Simulation summary

Compound & Symmetry & Case & Functional & Calculated min. direct gap [eV] \\
\hline
Na$_{2}$Ga$_{2}$OSe$_{3}$ & No. 5 & -0.5% [010] uniaxial strain & HISS+SOC & 3.446 \\
Ga2BP3 & Cmc21 & +0.75% uniaxial strain along [010] & MS0 & 2.008 \\